Q: What does r2SCAN+rVV10 give for Rb3I2Cl [P-3m1]?
A: The u_rms of Rb along c at 298 K is 0.187 Å, the rms thermal displacement of Rb atoms normal to the c axis at 298 K is 0.184 Å, the u_rms of I along c at 298 K is 0.185 Å, the rms thermal displacement of I atoms normal to the c axis at 298 K is 0.187 Å, the u_rms of Cl along c at 298 K is 0.186 Å and the rms thermal displacement of Cl atoms normal to the c axis at 298 K is 0.180 Å.

Task: estimate the r2SCAN+U result for low-temperature NaTiSi2O6 pyroxene (at a temperature of 600 K).
Answer: lattice thermal conductivity (κl) along [100] 4.7 W m⁻¹ K⁻¹, κph ∥ b 2.8 W m⁻¹ K⁻¹ and LTC along the c-axis 2.8 W m⁻¹ K⁻¹

Task: estimate the r2SCAN+rVV10 result for Al2Se2S [Imm2] (at 300 K).
Answer: κL ∥ a (within one 100 nm grain) 12 W m⁻¹ K⁻¹, lattice thermal conductivity along the b axis within a single 100 nm grain 5.5 W m⁻¹ K⁻¹ and lattice thermal conductivity along the c axis within a single 100 nm grain 4.8 W m⁻¹ K⁻¹

Q: What does r2SCAN meta-GGA give for Pd17Se15 [Pm-3m]?
A: The rms vibrational amplitude of palladium along a single axis at T = 298 K is 0.098 Å and the rms vibrational amplitude of selenium along a single axis at T = 298 K is 0.086 Å.

Q: What does r2SCAN+rVV10 give for CsLa2CuSe4 [Cmcm] (at 300 K)?
A: The κL ∥ a (within one 100 nm grain) is 1.9 W m⁻¹ K⁻¹, the lattice thermal conductivity along the b axis within a single 100 nm grain is 1.0 W m⁻¹ K⁻¹ and the lattice thermal conductivity along the c axis within a single 100 nm grain is 1.2 W m⁻¹ K⁻¹.

Task: estimate the HSE06 + spin-orbit coupling result for electrons in ZrSiSe [P4/nmm].
Answer: Seebeck coefficient S at T = 900 K and doping concentration 1e+18 cm⁻³ 15 μV K⁻¹, Seebeck coefficient S at T = 900 K and doping concentration 1e+19 cm⁻³ 14 μV K⁻¹, Seebeck coefficient S at T = 900 K and doping concentration 1e+20 cm⁻³ 1 μV K⁻¹ and Seebeck coefficient S at T = 900 K and doping concentration 1e+21 cm⁻³ -59 μV K⁻¹

Q: What does r2SCAN meta-GGA give for MgRu2O6 [P321] (at a temperature of 300 K)?
A: The phonon frequency at which cumulative κ_lat reaches 50% of the total is 78 1/cm and the phonon frequency at which cumulative κ_lat reaches 90% of the total is 169 1/cm.

Q: What does r2SCAN meta-GGA give for V3S4 [C2/m]?
A: The rms vibrational amplitude of vanadium along a single axis at T = 0 K is 0.043 Å and the rms vibrational amplitude of sulfur along a single axis at T = 0 K is 0.046 Å.

Task: estimate the r2SCAN + spin-orbit coupling result for Ca4SbPO [I4mm].
Answer: intrinsic a-axis conductivity normalised by the relaxation time τ at 900 K 0.0011 ×10¹⁸ per Ω m s and σc/τ (undoped, 900 K) 0.00020 ×10¹⁸ per Ω m s

Q: What does r2SCAN + spin-orbit coupling give for beta-ZrNI (remark: The undoped crystal's own electrons and holes change the coefficient by 10 μV/K or more up to 10¹⁸ per cm³ at 600 K and up to 10¹⁹ at 900 K, and the second set's often at heavier doping and lower temperature too. Those values hang on the gap, and on giving electrons and holes the same relaxation time. r2SCAN usually makes a gap too narrow. HSE06 gives these bands a gap of 1.07 eV)?
A: The intrinsic Seebeck coefficient at 300 K with DOS scattering is 843 μV K⁻¹, the intrinsic Seebeck coefficient at 600 K with DOS scattering is 365 μV K⁻¹ and the intrinsic Seebeck coefficient at 900 K with DOS scattering is 202 μV K⁻¹.

Task: estimate the r2SCAN+rVV10 result for AlSbSe4 [C2/m] (at 600 K).
Answer: median speed of the phonons responsible for heat conduction along the easiest heat-flow direction 2.1 km s⁻¹ and median lifetime of heat-carrying phonons along the direction of highest thermal conductivity 4.9 ps

Q: What does r2SCAN meta-GGA give for ThIrSi3 [I4mm]?
A: The plasma energy ħω_p is 3.8 eV, the ⟨v_F²⟩^(1/2) is 0.52 ×10⁶ m/s, the logarithmic average phonon frequency ω_log is 17 meV, the ħω̄_2 is 24 meV, the Eliashberg function moment 2∫ω α²F(ω) dω is 310 meV² and the phonon energy at which the cumulative electron-phonon coupling λ(ω) reaches half its total is 17 meV.